Calculated properties

[CAM-B3LYP] HfO2 (Pca21), +0.5% uniaxial strain along [100]: calculated E_g = 9.27 eV [expt.: unstrained HfO2 (phase not stated): band gap = 5.8 eV (approximate value)]
[PBEsol] LiAg2NbS4 (P-42m): static ε_r = 5.0
[TPSS] ordered Mg0.5Hg0.5Te (Pmn21): harmonic mean of the directional hole effective masses = 0.113 mₑ
[PBEsol] TiSiO4 (I-4m2): static ε_r = 14.3 [expt.: Ti0.5Si0.5O2 (alloy): static permittivity = 23 (sol-gel film calcined at 600 C, 0.5 kHz to 13 MHz, approximate)]